HSE06 gives titanium on a lattice site in Si-I (charge -1, spin 1/2, about D2d symmetry, nucleus: Si with 4 Si at 2.33 to 2.36 Å, 3.89 Å from the atom with the most spin, mean of 8 alike) (remark: sensitive to the k-mesh; the isotropic part lacks core polarization) a Si-29 contact hyperfine constant of -22.6 MHz and an anisotropic ²⁹Si hyperfine constant b (A∥ = a + 2b) of -0.64 MHz.
HSE06 gives a missing silicon atom paired with chlorine substituting for carbon in 4H-SiC (4H polytype, charge +2, spin 3/2, on the hexagonal site of Si and the quasi-cubic site of C, about Cs symmetry, nucleus: Si with 4 C at 1.84 to 1.89 Å, 1.84 Å from the atom with the most spin, mean of 4 alike) (remark: a state with opposed spins is lower; the ground state is unsure; the isotropic part lacks core polarization) a Si-29 contact hyperfine constant of 11.0 MHz and an anisotropic ²⁹Si hyperfine constant b (A∥ = a + 2b) of 0.23 MHz.